First-principles data

crystal & space group & case & measured & theory & remark & result \\
\hline
ordered Mg0.25Cd0.75Se0.25Te0.75 & #156 & -1.2% biaxial strain in the (0001) plane & - & DFT (PBEsol) & - & absorption edge at α = 10 μm⁻¹ 2.443 eV; spectral reflectance at 589 nm 26.88 %; refractive index at a wavelength of 589 nm 3.106; optical extinction coefficient at a wavelength of 589 nm 0.362; refractive index at a wavelength of 193 nm 1.456; optical extinction coefficient at a wavelength of 193 nm 2.204 \\
Cs2AuRhF6 & #225 & on the lattice of Cs2AgRhF6 & - & DFT (PBEsol) & - & absorption edge at α = 10 μm⁻¹ 1.625 eV; spectral reflectance at 589 nm 23.64 %; refractive index at a wavelength of 589 nm 1.949; optical extinction coefficient at a wavelength of 589 nm 1.230; refractive index at a wavelength of 193 nm 1.692; optical extinction coefficient at a wavelength of 193 nm 0.555 \\
InBiSb2S3Te3 & Pm & - & - & mTASK & doubtful & absorption edge at α = 10 μm⁻¹ 1.553 eV \\
CsKSe & #129 & - & - & DFT (r2SCAN) & - & absorption edge at α = 10 μm⁻¹ 3.535 eV; spectral reflectance at 589 nm 12.21 %; refractive index at a wavelength of 589 nm 2.074; optical extinction coefficient at a wavelength of 589 nm 0.000; refractive index at a wavelength of 193 nm 1.246; optical extinction coefficient at a wavelength of 193 nm 1.043 \\
Cu2CdSiTe4 & #42 & - & - & DFT (PBEsol) & - & absorption edge at α = 10 μm⁻¹ 1.372 eV; spectral reflectance at 589 nm 35.18 %; refractive index at a wavelength of 589 nm 3.594; optical extinction coefficient at a wavelength of 589 nm 1.036; refractive index at a wavelength of 193 nm 1.444; optical extinction coefficient at a wavelength of 193 nm 2.231 \\
ordered CuIn0.5Al0.5S0.5Se1.5 & #1 & - & - & DFT (PBEsol) & - & absorption edge at α = 10 μm⁻¹ 1.675 eV; spectral reflectance at 589 nm 31.27 %; refractive index at a wavelength of 589 nm 3.075; optical extinction coefficient at a wavelength of 589 nm 1.137; refractive index at a wavelength of 193 nm 2.130; optical extinction coefficient at a wavelength of 193 nm 2.209 \\
GeZrO3 & P4mm & - & - & LAK & - & absorption edge at α = 10 μm⁻¹ 3.872 eV; spectral reflectance at 589 nm 17.09 %; refractive index at a wavelength of 589 nm 2.410; optical extinction coefficient at a wavelength of 589 nm 0.000; refractive index at a wavelength of 193 nm 2.534; optical extinction coefficient at a wavelength of 193 nm 1.695 \\
CsInBiH & P3m1 & +2% biaxial strain in the (0001) plane, other dimensions held & - & DFT (PBEsol) & - & absorption edge at α = 10 μm⁻¹ 1.361 eV; spectral reflectance at 589 nm 37.82 %; refractive index at a wavelength of 589 nm 3.626; optical extinction coefficient at a wavelength of 589 nm 1.388; refractive index at a wavelength of 193 nm 0.672; optical extinction coefficient at a wavelength of 193 nm 1.326 \\
AgH2OCl & #51 & -2% biaxial strain in the (001) plane & - & DFT (PBEsol) & - & absorption edge at α = 10 μm⁻¹ 3.815 eV; spectral reflectance at 589 nm 12.09 %; refractive index at a wavelength of 589 nm 2.066; optical extinction coefficient at a wavelength of 589 nm 0.015; refractive index at a wavelength of 193 nm 1.944; optical extinction coefficient at a wavelength of 193 nm 0.730 \\
ZnO & #156 & -2.4% uniaxial strain along [11-20] & unstrained ZnO (phase not stated): refractive index = 2.01 (at 589 nm, hexagonal) & hybrid DFT (HSE06) & - & absorption edge at α = 10 μm⁻¹ 3.186 eV; spectral reflectance at 589 nm 11.88 %; refractive index at a wavelength of 589 nm 2.052; optical extinction coefficient at a wavelength of 589 nm 0.000; refractive index at a wavelength of 193 nm 1.889; optical extinction coefficient at a wavelength of 193 nm 0.331 \\
Ba2SnO2Te2 & #11 & - & - & hybrid DFT (HSE06) & - & absorption edge at α = 10 μm⁻¹ 3.217 eV; spectral reflectance at 589 nm 16.33 %; refractive index at a wavelength of 589 nm 2.357; optical extinction coefficient at a wavelength of 589 nm 0.001; refractive index at a wavelength of 193 nm 1.732; optical extinction coefficient at a wavelength of 193 nm 1.682 \\
Pb2CdSn3S6 & #12 & - & - & r2SCAN-L & - & absorption edge at α = 10 μm⁻¹ 1.527 eV; spectral reflectance at 589 nm 48.24 %; refractive index at a wavelength of 589 nm 4.754; optical extinction coefficient at a wavelength of 589 nm 1.905; refractive index at a wavelength of 193 nm 1.054; optical extinction coefficient at a wavelength of 193 nm 1.675 \\
AgAlTiSe4 & #82 & - & - & hybrid DFT (HSE06) & - & absorption edge at α = 10 μm⁻¹ 2.685 eV; spectral reflectance at 589 nm 23.57 %; refractive index at a wavelength of 589 nm 2.887; optical extinction coefficient at a wavelength of 589 nm 0.000; refractive index at a wavelength of 193 nm 2.242; optical extinction coefficient at a wavelength of 193 nm 1.203 \\
MgMoN2 & P63/mmc & +1.5% shear strain between [11-20] and [0001] & - & DD-RSH-CAM & - & absorption edge at α = 10 μm⁻¹ 2.899 eV; spectral reflectance at 589 nm 31.14 %; refractive index at a wavelength of 589 nm 3.525; optical extinction coefficient at a wavelength of 589 nm 0.000; refractive index at a wavelength of 193 nm 3.098; optical extinction coefficient at a wavelength of 193 nm 1.864 \\
SbOBr & #129 & - & - & r2SCAN+D4 & - & absorption edge at α = 10 μm⁻¹ 3.325 eV; spectral reflectance at 589 nm 22.76 %; refractive index at a wavelength of 589 nm 2.824; optical extinction coefficient at a wavelength of 589 nm 0.000; refractive index at a wavelength of 193 nm 1.521; optical extinction coefficient at a wavelength of 193 nm 2.114 \\
ZnSb2O6 & #5 & on the lattice of ZnV2O6 & - & hybrid DFT (HSE06) & doubtful: the cells may differ in a second way, such as a distortion that only some of them made, so their differences needn't come from the stated change & absorption edge at α = 10 μm⁻¹ 3.183 eV; spectral reflectance at 589 nm 14.55 %; refractive index at a wavelength of 589 nm 2.234; optical extinction coefficient at a wavelength of 589 nm 0.000; refractive index at a wavelength of 193 nm 2.066; optical extinction coefficient at a wavelength of 193 nm 0.778 \\
MnSe & #164 & +2% biaxial strain in the (0001) plane & unstrained MnSe (Fm-3m): refractive index = 3.12 (at 589 nm) & rev-vdW-DF2 & doubtful: it relaxed to a cell whose proportions differ from the given one's by over 8% & absorption edge at α = 10 μm⁻¹ 1.433 eV; spectral reflectance at 589 nm 33.05 %; refractive index at a wavelength of 589 nm 3.318; optical extinction coefficient at a wavelength of 589 nm 1.085; refractive index at a wavelength of 193 nm 1.671; optical extinction coefficient at a wavelength of 193 nm 1.425 \\
LiAgCrO4 & #82 & +3.6% uniaxial strain along [001] & - & DFT (PBEsol) & - & absorption edge at α = 10 μm⁻¹ 1.870 eV; spectral reflectance at 589 nm 31.93 %; refractive index at a wavelength of 589 nm 3.188; optical extinction coefficient at a wavelength of 589 nm 1.093; refractive index at a wavelength of 193 nm 1.765; optical extinction coefficient at a wavelength of 193 nm 0.983 \\
stannite Cu2ZnGeS4 & I-42m & +2% uniaxial strain along [001] & unstrained Cu2ZnGeS4 (phase not stated): refractive index = 2.65 (at 886 nm, at photon energy 1.4 eV) & DFT (PBEsol) & - & absorption edge at α = 10 μm⁻¹ 1.446 eV; spectral reflectance at 589 nm 27.06 %; refractive index at a wavelength of 589 nm 2.970; optical extinction coefficient at a wavelength of 589 nm 0.726; refractive index at a wavelength of 193 nm 2.416; optical extinction coefficient at a wavelength of 193 nm 2.020 \\
orthorhombic perovskite YScO3 & - & +1.5% uniaxial strain along [100], other dimensions held & - & DD-PBE0 & - & absorption edge at α = 10 μm⁻¹ 6.878 eV; spectral reflectance at 589 nm 10.86 %; refractive index at a wavelength of 589 nm 1.983; optical extinction coefficient at a wavelength of 589 nm 0.000; refractive index at a wavelength of 193 nm 2.523; optical extinction coefficient at a wavelength of 193 nm 0.000 \\
Th4N2Bi2SO & C222 & - & - & hybrid DFT (HSE06) & - & absorption edge at α = 10 μm⁻¹ 1.189 eV; spectral reflectance at 589 nm 37.23 %; refractive index at a wavelength of 589 nm 3.925; optical extinction coefficient at a wavelength of 589 nm 0.868; refractive index at a wavelength of 193 nm 1.540; optical extinction coefficient at a wavelength of 193 nm 1.771 \\
BaSc2Te4O12 & #2 & - & - & DFT (PBEsol) & - & absorption edge at α = 10 μm⁻¹ 3.621 eV; spectral reflectance at 589 nm 14.79 %; refractive index at a wavelength of 589 nm 2.250; optical extinction coefficient at a wavelength of 589 nm 0.000; refractive index at a wavelength of 193 nm 1.980; optical extinction coefficient at a wavelength of 193 nm 1.361 \\
AuGaSe2 & P42/m & - & - & DFT-LDA & doubtful: it relaxed to a cell whose proportions differ from the given one's by over 8% & absorption edge at α = 10 μm⁻¹ 2.573 eV; spectral reflectance at 589 nm 28.16 %; refractive index at a wavelength of 589 nm 3.262; optical extinction coefficient at a wavelength of 589 nm 0.003; refractive index at a wavelength of 193 nm 1.804; optical extinction coefficient at a wavelength of 193 nm 2.339 \\
Ca2AlBiO6 & #146 & - & - & DFT (PBEsol) & - & absorption edge at α = 10 μm⁻¹ 2.319 eV; spectral reflectance at 589 nm 22.13 %; refractive index at a wavelength of 589 nm 2.759; optical extinction coefficient at a wavelength of 589 nm 0.206; refractive index at a wavelength of 193 nm 2.978; optical extinction coefficient at a wavelength of 193 nm 0.769 \\